{"compound": "orthorhombic RhSi", "space_group": "Pnma", "system": "vacancy-mediated migration of aluminum, substitutional on the Si site, paired with a Si vacancy, b < a < c setting", "method": "RPBE on r2SCAN geometries", "remark": "not checked against measurements", "solute–vacancy binding energy (positive = attractive) [eV]": 0.05}
{"compound": "fluorinated m-ZrO2(-111), F areal density 18.0 × 10¹⁴ cm⁻²", "system": "reaction Zr(SCH3)* + F* + CH3SH(g) → Zr(SCH3)2* + HF(g) at a top Zr atom (originally bonded to 6 F; already out on the surface, 6.4 Å from its lattice site), rebuilt surface geometry, in-plane cell area 1.33 nm²", "method": "rev-vdW-DF2//r2SCAN+rVV10", "remark": "not checked against measurements; a state may be metastable; includes a rearrangement of the surface; the surface has many rebuilt forms, and lower ones may exist; the surface is metastable, as it has a lower form", "reaction energy of ligand uptake [eV]": 0.04}
{"compound": "HfO2:(Y,Ta) in the polar Pca2₁ phase, on 6.25% and 6.25% of cation sites respectively", "system": "(001) film, +2% biaxial strain, one Hf28Y2Ta2O64 SQS, lowest-barrier unconstrained switching path found, 32 f.u.", "method": "r2SCAN+rVV10", "remark": "not checked against measurements; the path passes a structure below both polar states; its saddle is one of uniform reversal", "ΔEsw (switching barrier) [meV per formula unit]": 12.1}
{"compound": "Ir(cod)Cp adsorbed on Ir(100)", "system": "cod: 1,5-cyclooctadiene", "method": "optB88-vdW//rev-vdW-DF2", "remark": "the same calculation in rev-vdW-DF2 missed its lab check on binding energies", "harmonic free energy of adsorption at 10 Pa and 200 °C [eV]": -0.38, "harmonic free energy of adsorption at 10 Pa and 300 °C [eV]": -0.10, "harmonic free energy of adsorption at 10 Pa and 400 °C [eV]": 0.17}
{"compound": "α-cristobalite SiO2(101) with a single-silanol density of 4.9 nm⁻²", "system": "band of the O-H stretch of OH bonded to Hf (the 3rd highest in wavenumber of 3 such; one mode per cell) at the reacting site before the step Hf-O-H* + Ti(OMe)4 → Hf-O-Ti(OMe)3* + MeOH (earlier: HfCl4 binds at O-H and loses Cl as HCl, then H2O replaces the grafted group's Cl with OH, releasing HCl (three times)), 1.6 nm² surface cell", "method": "r2SCAN+rVV10", "average length of the stretching bonds [Å]": 0.962, "k∥ (Cartesian, interatomic, along the bond) [eV/Å²]": 49.6}
{"compound": "rhombohedral GaInO4Zn", "space_group": "R3m", "system": "W_In, ordered structure, charge state +2, 1 unpaired electron, free-carrier scattering neglected, defect concentration 1 × 10²⁰ cm⁻³, 300 K, RTA", "method": "r2SCAN + T-matrix and Boltzmann transport", "remark": "this method missed its lab check on dopants that give free carriers; the defect's scattering is probably a little low; leaves out scattering by the defect's spin or reorientation; the change in the bonds probably reaches beyond the atoms calculated; the real, disordered material conducts heat much less well", "cut-off frequency below which phonon modes account for 50% of the lattice heat conduction [THz]": 1.3, "cutoff phonon mean free path for 50% accumulation of κ_lat [nm]": 210}
{"compound": "SF6 adsorbed on bare rutile SnO2(110)", "system": "coverage 0.78 per nm², intact", "method": "rev-vdW-DF2//r2SCAN+rVV10", "remark": "not checked against measurements; depends on the slab's thickness", "E_slab+ads − E_slab − E_ads,free [eV]": -0.33}
{"compound": "Co(CO)4(ads) on (Al,Co)-terminated CoAl(110) with CH3CH(CH2)CH3(ads) already present at 2.2 nm⁻²", "system": "supercell area of 0.91 nm²", "method": "optB88-vdW//rev-vdW-DF2", "remark": "the same calculation in rev-vdW-DF2 missed its lab check on clean surfaces; it may split as it lands", "chemisorption or physisorption energy (negative if bound) [eV]": -4.13}